crystal & space group & case & method & remark & result \\
\hline
L12 NbRu3 & Pm-3m & neutral Ru vacancy, 32-atom cell & revPBE & - & DOS within ~0.4 eV of E$_F$ 1.123 states/eV per atom \\
GeSi2O6 & C2 & - & rigid-ion Morse (force field) & - & mean atomic volume 13.7 A^3/atom \\
NiAl$_7$ & P$\bar{1}$ & V$_\text{Al}^{×}$ (next to 11 Al and 1 Ni), 32-atom supercell, Al-rich conditions & r²SCAN & - & E$_f$ 0.65 eV \\
(11$\bar{2}$0) AlWCN surface & P3m1 & film thickness 6.2 Å & PBE & - & E$_{surf}$ 1.65 J/m^2 \\
(010) TiGeSi surface & Fdd2 & film thickness 8.6 Å & PBE & doubtful: it includes the strain energy of another functional's geometry & E$_{surf}$ 1.69 J/m^2 \\
AgCuZn$_3$ & P3m1 & - & PBE & - & DOS within ~0.2 eV of E$_F$ 0.346 states/eV per atom \\
InGaAl2O6 & R3 & Sn substituting for Al (site 2 of 2), 1 in 8 & PBE & - & cell length a 5.127 angstrom; unit cell dimension c 13.92 angstrom; mean distance between the dopant and its 6 nearest neighbours 2.111 angstrom; volume change per atom 4.318 % \\
BeZn2S3 & P3m1 & (11-20) surface, 5.5 Å film & r²SCAN & - & ionization energy 6.45 eV \\
Ti$_4$AlC$_2$As & P$\bar{6}$m2 & Al$_\text{As}^{×}$, pure-element reservoirs, 32-atom supercell & optB88-vdW & doubtful: it includes the strain energy of another functional's geometry & E$_f$ 0.84 eV \\
Ta$_3$Ti & Fm$\bar{3}$m & - & PBEsol & doubtful: it includes the strain energy of another functional's geometry & alloy formation energy referenced to the Im$\bar{3}$m phases of tantalum and titanium 20.44 meV/atom \\
SnSi4C5 & Imm2 & - & PET-OMAD-S (machine-learned potential) & - & compression modulus 193 GPa \\
W2MoGe2Si4 & Fmm2 & - & r²SCAN & - & heat of formation -0.20 eV per atom \\